Computed values

monoclinic Fe4Pd3Pt2 (C2/m) / DFT-r2SCAN / Bader volume averaged over Fe sites: 10.6 Å^3 / Bader volume averaged over Pd sites: 15.5 Å^3 / Bader volume averaged over Pt sites: 18.3 Å^3
monoclinic ZnGaAl3 (P21/m) / DFT-r2SCAN / average net Bader charge per Zn atom: -0.63 e / average net Bader charge per Ga atom: -0.59 e / average net Bader charge per Al atom: 0.41 e
NaRuO2 (C2/m) / DFT-r2SCAN / ruthenium 4d density of states at the Fermi energy per eV per ruthenium atom: 0.37 / oxygen 2p density of states at the Fermi energy per eV per oxygen atom: 0.037
monoclinic Ag2CdSiTe3S (Cm) / r²SCAN+rVV10 shifted to the HSE06 gap / calculated onset–gap separation (E_onset − E_gap): 0.26 eV / direct absorption edge (α = 10 μm⁻¹): 2.47 eV / coefficient of direct absorption for 589 nm light: 6.4 per μm / theoretical maximum power conversion efficiency of a 0.5 μm thick solar cell from direct absorption: 26.1 %
orthorhombic ScAg2Au (Pmmn) / DFT-r2SCAN / scandium 3d density of states at the Fermi energy per eV per scandium atom: 0.74 / silver 4d density of states at the Fermi energy per eV per silver atom: 0.036 / gold 5d density of states at the Fermi energy per eV per gold atom: 0.044
tetragonal ScPd6Al (P4/mmm) / DFT-r2SCAN / abs(C_Q) for Al: 1.06 MHz / highest-frequency Al NQR line: 0.318 MHz
monoclinic Fe2Pt5 (C2/c) / DFT-r2SCAN / μ_0M_s: 0.96 T / spin polarisation P(E_F): -57 %
monoclinic CoRhTe4 (P2/m) / r²SCAN+rVV10 / intraband plasma frequency: 4.40 eV / rms Fermi velocity ⟨v_F²⟩^(1/2): 6.02 ×10⁵ m/s / ρ_0 × λ: 16.2 ×10⁻¹⁶ Ω m² / smallest principal plasma frequency: 3.33 eV / maximum Drude plasma frequency: 4.95 eV / figure of merit ρλ along the optimal transport axis: 12.8 ×10⁻¹⁶ Ω m²
tetragonal CuFeTeO6 (P42nm) / r²SCAN+U / average net Bader charge per Cu atom: 1.50 e / average net Bader charge per Fe atom: 2.01 e / average net Bader charge per Te atom: 3.43 e / average net Bader charge per O atom: -1.16 e
hexagonal La2Cu2SnGe (P-6m2) / DFT-r2SCAN / lanthanum 5d density of states at the Fermi energy per eV per lanthanum atom: 0.47 / lanthanum 4f density of states at the Fermi energy per eV per lanthanum atom: 0.027 / copper 3d density of states at the Fermi energy per eV per copper atom: 0.053 / tin 5s density of states at the Fermi energy per eV per tin atom: 0.004 / tin 5p density of states at the Fermi energy per eV per tin atom: 0.13 / germanium 4s density of states at the Fermi energy per eV per germanium atom: 0.003
rhombohedral LaMgPt2 (R-3m) / DFT-r2SCAN / abs(C_Q) for Mg: 12.2 MHz / highest-frequency Mg NQR line: 3.65 MHz
Nd2BiN (P4/nmm) / r²SCAN+rVV10 / average net Bader charge per Nd atom: 1.70 e / average net Bader charge per Bi atom: -1.60 e / average net Bader charge per N atom: -1.81 e
orthorhombic HfSbTe (Immm) / r²SCAN+rVV10 / imaginary part of the interband dielectric function at 3 eV: 15 / imaginary part of the interband dielectric function at 5 eV: 13
trigonal Hf2MoC3 (P-3m1) / DFT-r2SCAN / K_0: 280 GPa
ZrVO2Cl2 (Pmm2) / r²SCAN+U+rVV10 / DOS effective mass m*_DOS (holes): 15 m_e / 300 K effective density of valence-band states N_V: 1.5e+21 per cm³ / valence-band separation E_v1 − E_v2 within the VBM spin channel: 0.21 eV
YZr4O9 (P1) / DFT-r2SCAN / fully spin-polarised energy range at the top of the valence band: 4.14 eV / E_CBM(opposite spin) − E_CBM: 0.06 eV
triclinic Y3SbO7 (P-1) / r²SCAN shifted to the HSE06 gap / n(589 nm) at 51° from the a axis: 1.94 / 589 nm refractive index for polarization 30° off the c-axis: 1.94 / refractive index at 589 nm for light polarized at 31° to b: 1.96
trigonal K3Zn2SnF9 (P-3m1) / r²SCAN + spin-orbit coupling / magnitude of the valence-band spin splitting: 0.00 meV / spin-splitting coefficient α_VB: 0.00 eV Å / magnitude of the conduction-band spin splitting: 0.00 meV / linear spin-splitting coefficient of the conduction band: 0.00 eV Å
hexagonal TiPd3 (P63/mmc) / DFT-r2SCAN / imaginary part of the interband dielectric function at 0.5 eV: 14 / imaginary part of the interband dielectric function at 0.75 eV: 17 / imaginary part of the interband dielectric function at 1 eV: 40 / imaginary part of the interband dielectric function at 1.25 eV: 35 / imaginary part of the interband dielectric function at 1.5 eV: 47 / imaginary part of the interband dielectric function at 2 eV: 38
monoclinic ZnCm2TiO6 (P21/c) / DFT-HSE06 / calculated minimum direct band gap: 4.63 eV / calculated fundamental gap including spin–orbit effects: 4.11 eV
hexagonal SrPd3Al2 (P6/mmm) / DFT-r2SCAN / abs(C_Q) for Pd: 103 MHz / highest-frequency Pd NQR line: 30.5 MHz / principal EFG component V_zz at the Al site: -2.40 ×10²¹ V/m² / EFG asymmetry parameter η at the Al site: 0.00 / abs(C_Q) for Al: 8.50 MHz / highest-frequency Al NQR line: 2.55 MHz
Eu5Pb3 (I4/mcm), 151Eu Mössbauer spectrum / DFT-r2SCAN / ⟨δ⟩ relative to EuF3: -8.4 mm/s
tetragonal LaRhAsO (P4/nmm) / DFT-r2SCAN / position of the reflectivity dip: 460 nm / reflectivity at the bottom of the spectral dip: 34 %
monoclinic Bi3SbSe3 (P21/m) / r²SCAN+rVV10 shifted to the HSE06 gap / 589 nm refractive index for polarization 15° off the c-axis: 2.11 / refractive index n_b at 589 nm: 2.78 / n(589 nm) at 13° from the a axis: 3.11
tetragonal HfTa5B4 (P4/m) / DFT-r2SCAN / G: 182 GPa / Young modulus: 440 GPa / Poisson's ratio (μ): 0.21 / density: 14.6 g/cm³ / bulk modulus of elasticity: 249 GPa / elastic anisotropy index Aᵁ: 0.08
cubic ScZrF6 (Fm-3m) / DFT-r2SCAN / scandium 3d density of states at the Fermi energy per eV per scandium atom: 0.80 / zirconium 4d density of states at the Fermi energy per eV per zirconium atom: 2.17 / fluorine 2p density of states at the Fermi energy per eV per fluorine atom: 0.037
rhombohedral Ca4Th3UN8 (R-3m) / DFT-r2SCAN / formation enthalpy: -1.59 eV atom⁻¹
rhombohedral Y8CuSe4S3 (R-3m) / DFT-r2SCAN / formation enthalpy: -1.91 eV atom⁻¹
monoclinic Cs3AgCu2Cl8 (C2/m) / r²SCAN+U+rVV10 / magnetic moment per atom: 0.00 Bohr magnetons per atom
orthorhombic RbEuMnO3 (Cmcm), Mössbauer signal from 151Eu nuclei / DFT-r2SCAN / Eu Mössbauer isomer shift with respect to EuF3: -1.7 mm/s
tetragonal SrCaLa2Rh (P4/mmm) / DFT-r2SCAN / abs(C_Q) for Ca: 5.81 MHz / highest-frequency Ca NQR line: 1.25 MHz / principal EFG component V_zz at the La site: -4.30 ×10²¹ V/m² / EFG asymmetry parameter η at the La site: 0.68 / abs(C_Q) for La: 21.4 MHz / highest-frequency La NQR line: 4.37 MHz
CsNpBS4 (P21/m) / DFT-r2SCAN / formation enthalpy: -1.38 eV atom⁻¹